First-principles data

BaIr in #62 by DFT-r2SCAN → density ρ 8.923 g/cm3, average nearest-neighbor distance ⟨d_NN⟩ 2.799 Å, a-axis length 9.036 Å, length of lattice vector b 4.621 Å, length of lattice vector c 5.875 Å, shortest Ir nearest-neighbor distance 2.421 Å